crystal; case; functional; remark; result
MoO2Br(ads) → MoO2(ads) + Br(ads) on the Mo(110) surface; -; harmonic transition-state theory on r²SCAN+rVV10//rev-vdW-DF2; "the same calculation in rev-vdW-DF2 missed its lab check on barriers; an earlier saddle may be higher"; "log₁₀ of the forward rate constant kf (s⁻¹) at 200 °C 8.3; log₁₀ of the forward rate constant kf (s⁻¹) at 300 °C 9.0; log₁₀ of the forward rate constant kf (s⁻¹) at 400 °C 9.5; log10 of the backward rate constant in site⁻¹ s⁻¹ at 300 °C and unit coverages 4.7"
reaction HMe-amd* → Me-amd* + H* on Si-terminated NiSi2(111); HMe-amd: N,N'-dimethylacetamidine, Me-amd: N,N'-dimethylacetamidinate; harmonic transition-state theory on r²SCAN+rVV10//rev-vdW-DF2; the same calculation in rev-vdW-DF2 missed its lab check on barriers; "log₁₀ of the forward rate constant kf (s⁻¹) at 200 °C 6.2; log₁₀ of the forward rate constant kf (s⁻¹) at 300 °C 7.3; log₁₀ of the forward rate constant kf (s⁻¹) at 400 °C 8.2; log10 of the backward rate constant in site⁻¹ s⁻¹ at 300 °C and unit coverages 3.4; log10 of the probability of reaction per surface impingement from the gas at 300 °C 0.0"
the reaction CH2CHCHCH2O* → CH2CHCHCH2* + O* on Ru(10-15); -; harmonic transition-state theory on r²SCAN+rVV10//rev-vdW-DF2; the same calculation in rev-vdW-DF2 missed its lab check on barriers; "log₁₀ of the forward rate constant kf (s⁻¹) at 200 °C 4.2; log₁₀ of the forward rate constant kf (s⁻¹) at 300 °C 5.8; log₁₀ of the forward rate constant kf (s⁻¹) at 400 °C 7.0; log10 of the backward rate constant in site⁻¹ s⁻¹ at 300 °C and unit coverages -6.7"
IrI3(ads) → IrI2(ads) + I(ads) on the Ir(111) surface; -; harmonic transition-state theory on RPBE//rev-vdW-DF2; -; "log₁₀ of the forward rate constant kf (s⁻¹) at 200 °C 9.1; log₁₀ of the forward rate constant kf (s⁻¹) at 300 °C 9.6; log₁₀ of the forward rate constant kf (s⁻¹) at 400 °C 10.0; log10 of the backward rate constant in site⁻¹ s⁻¹ at 300 °C and unit coverages 9.6"
SiH2I(ads) → SiHI(ads) + H(ads) on C54-TiSi2(131) (Si/Ti termination, a < b < c); -; harmonic transition-state theory on rev-vdW-DF2; "this method missed its lab check on barriers; the barrier may be too low, as DFT didn't follow the whole path"; "log₁₀ of the forward rate constant kf (s⁻¹) at 200 °C 7.6; log₁₀ of the forward rate constant kf (s⁻¹) at 300 °C 8.5; log₁₀ of the forward rate constant kf (s⁻¹) at 400 °C 9.2; log10 of the backward rate constant in site⁻¹ s⁻¹ at 300 °C and unit coverages 6.8"
the reaction CCCHCCF* → CCCHCC* + F* on Al-terminated θ-CuAl2(001); -; harmonic transition-state theory on r²SCAN+rVV10//rev-vdW-DF2; the same calculation in rev-vdW-DF2 missed its lab check on barriers; "log₁₀ of the forward rate constant kf (s⁻¹) at 200 °C 7.9; log₁₀ of the forward rate constant kf (s⁻¹) at 300 °C 8.8; log₁₀ of the forward rate constant kf (s⁻¹) at 400 °C 9.4; log10 of the backward rate constant in site⁻¹ s⁻¹ at 300 °C and unit coverages -5.4"
the reaction Al(CH3)Cl2* → AlCl2* + CH3* on Rh(111); -; harmonic transition-state theory on rev-vdW-DF2; this method missed its lab check on barriers; "log₁₀ of the forward rate constant kf (s⁻¹) at 200 °C 11.2; log₁₀ of the forward rate constant kf (s⁻¹) at 300 °C 11.3; log₁₀ of the forward rate constant kf (s⁻¹) at 400 °C 11.4; log10 of the backward rate constant in site⁻¹ s⁻¹ at 300 °C and unit coverages 10.0; log10 of the probability of reaction per surface impingement from the gas at 300 °C 0.0"
reaction Al(N(CH3)2)2(MeCp)* → Al(N(CH3)2)2* + (MeCp)* on Al/Sc-terminated Al3Sc(111); -; harmonic transition-state theory on optB88-vdW//rev-vdW-DF2; the same calculation in rev-vdW-DF2 missed its lab check on barriers; "log₁₀ of the forward rate constant kf (s⁻¹) at 200 °C 10.1; log₁₀ of the forward rate constant kf (s⁻¹) at 300 °C 10.8; log₁₀ of the forward rate constant kf (s⁻¹) at 400 °C 11.3; log10 of the backward rate constant in site⁻¹ s⁻¹ at 300 °C and unit coverages 2.9; log10 of the probability of reaction per surface impingement from the gas at 300 °C 0.0"
dissociation of adsorbed CH3CH into adsorbed CH2CH and H on the Co/Si-terminated CoSi(100) surface; -; harmonic transition-state theory on rev-vdW-DF2; this method missed its lab check on barriers; "log₁₀ of the forward rate constant kf (s⁻¹) at 200 °C 11.1; log₁₀ of the forward rate constant kf (s⁻¹) at 300 °C 11.5; log₁₀ of the forward rate constant kf (s⁻¹) at 400 °C 11.8; log10 of the backward rate constant in site⁻¹ s⁻¹ at 300 °C and unit coverages 10.0"
reaction Mo((CH3)3CN)* → Mo* + (CH3)3CN* on Mo/N-terminated β-Mo2N(001); -; harmonic transition-state theory on r²SCAN+rVV10//rev-vdW-DF2; "the same calculation in rev-vdW-DF2 missed its lab check on barriers; the program warned about an electronic state; the barrier may be too low, as DFT didn't follow the whole path"; "log₁₀ of the forward rate constant kf (s⁻¹) at 200 °C 2.4; log₁₀ of the forward rate constant kf (s⁻¹) at 300 °C 4.3; log₁₀ of the forward rate constant kf (s⁻¹) at 400 °C 5.6"
reaction SiCl* → Cl* + Si* on Ru/Si-terminated CsCl-type RuSi(110); -; harmonic transition-state theory on rev-vdW-DF2; this method missed its lab check on barriers; "log₁₀ of the forward rate constant kf (s⁻¹) at 200 °C 3.9; log₁₀ of the forward rate constant kf (s⁻¹) at 300 °C 5.4; log₁₀ of the forward rate constant kf (s⁻¹) at 400 °C 6.5; log10 of the backward rate constant in site⁻¹ s⁻¹ at 300 °C and unit coverages 11.2"
the reaction SiH4* + I* → SiH3* + HI* on Si-terminated tetragonal MoSi2(112); -; harmonic transition-state theory on r²SCAN+rVV10//rev-vdW-DF2; the same calculation in rev-vdW-DF2 missed its lab check on barriers; "log10 of the forward reaction rate per site in s⁻¹ at unit coverages and 200 °C 0.3; log10 of the forward reaction rate per site in s⁻¹ at unit coverages and 300 °C 2.2; log10 of the forward reaction rate per site in s⁻¹ at unit coverages and 400 °C 3.6; log10 of the backward rate constant in site⁻¹ s⁻¹ at 300 °C and unit coverages 8.8"
dissociation of adsorbed CH3CH2CH2N(CH3)CH3 into adsorbed CH3CHCH2N(CH3)CH3 and H on the Ni/Si-terminated NiSi(111) surface; -; harmonic transition-state theory on rev-vdW-DF2; this method missed its lab check on barriers; "log₁₀ of the forward rate constant kf (s⁻¹) at 200 °C 0.4; log₁₀ of the forward rate constant kf (s⁻¹) at 300 °C 2.5; log₁₀ of the forward rate constant kf (s⁻¹) at 400 °C 3.9; log10 of the backward rate constant in site⁻¹ s⁻¹ at 300 °C and unit coverages -2.3; log10 of the probability of reaction per surface impingement from the gas at 300 °C -3.8"
reaction HiPr-amd* → iPr-amd* + H* on Cu(111); HiPr-amd: N,N'-diisopropylacetamidine, iPr-amd: N,N'-diisopropylacetamidinate; harmonic transition-state theory on r²SCAN+rVV10//rev-vdW-DF2; the same calculation in rev-vdW-DF2 missed its lab check on barriers; "log₁₀ of the forward rate constant kf (s⁻¹) at 200 °C 5.5; log₁₀ of the forward rate constant kf (s⁻¹) at 300 °C 6.8; log₁₀ of the forward rate constant kf (s⁻¹) at 400 °C 7.7; log10 of the backward rate constant in site⁻¹ s⁻¹ at 300 °C and unit coverages 5.8; log10 of the probability of reaction per surface impingement from the gas at 300 °C -0.4"
dissociation of adsorbed TiCl3 into adsorbed TiCl2 and Cl on the N/Ti-terminated TiN(100) surface; -; harmonic transition-state theory on optB88-vdW//rev-vdW-DF2; the same calculation in rev-vdW-DF2 missed its lab check on barriers; "log₁₀ of the forward rate constant kf (s⁻¹) at 200 °C 3.3; log₁₀ of the forward rate constant kf (s⁻¹) at 300 °C 4.9; log₁₀ of the forward rate constant kf (s⁻¹) at 400 °C 6.0; log10 of the backward rate constant in site⁻¹ s⁻¹ at 300 °C and unit coverages 8.9"
surface reaction CH3CH2CH3(a) → CH3CH2CH2(a) + H(a) on the N termination of ε-TaN(10-11); -; harmonic transition-state theory on rev-vdW-DF2; this method missed its lab check on barriers; "log₁₀ of the forward rate constant kf (s⁻¹) at 200 °C 9.4; log₁₀ of the forward rate constant kf (s⁻¹) at 300 °C 9.9; log₁₀ of the forward rate constant kf (s⁻¹) at 400 °C 10.3; log10 of the backward rate constant in site⁻¹ s⁻¹ at 300 °C and unit coverages 1.8; log10 of the probability of reaction per surface impingement from the gas at 300 °C -0.5"